DFT results

derived from G₀W₀@HSE06 run on RbAg2Br3 (Cmcm) finished: widening of HSE06's gap by G0W0 = 1.14 eV
DFT-r2SCAN run on Ca3Mo2O7 (Cmc21), species: H2O O2 finished: energy given off on taking up H2O = 1.15 eV per molecule, mass that the first step takes up as H2O = 3.3 %, energy given off on taking up O2 = 6.53 eV per molecule, mass that the first step takes up as O2 = 7.5 %
diffusion Monte Carlo on cohesion (with LDA's fixed nodes, against r²SCAN) run on Suzuki-type Li6MgBr8 (Fm-3m) finished: correction by diffusion Monte Carlo to the cohesive energy = 0.09 eV per atom
DFT-r2SCAN run on Li6FeH8 (Fm-3m) finished: density = 1.48 g/cm³, energy above competing phases = 21 meV/atom, cohesive energy = 2.59 eV/atom
r²SCAN+U run on Mn₂SrF₆ (Pbcn) finished: formation energy = -3.38 eV/atom
PBEsol+DMFT at 600 K run on double perovskite MoMnBa₂O₆, double counting: following, kelvin: 600 finished: magnetic ions' share of the states at the poorer edge of the gap by DMFT, taken as 0 if there is no gap or a wide band sets it = 0.00 %
r²SCAN+rVV10 run on Bi2GeO5 (Cmc21), (310) surface finished: surface energy = 0.91 J/m2
DFT-r2SCAN run on Co₆TiGe₆ (P6/mmm) (remark: the magnetic order is undecided) finished: magnetic moment = 0.00 μB/atom
r²SCAN+rVV10 run on beta-yttrium pyrosilicate (C2/m) finished: magnetic moment = 0.00 μB/atom
r²SCAN+rVV10 run on ZrGeTe₄ (Cmc2₁) finished: density = 6.21 g/cm³, energy above competing phases = -24 meV/atom, cohesive energy = 3.92 eV/atom
DFT-r2SCAN run on LaSnBi (Cmcm), (150) surface finished: work function = 3.83 eV
DFT-r2SCAN run on NiFe₅B₂ (I4/mcm) finished: shear modulus = 112 GPa, Young's modulus = 281 GPa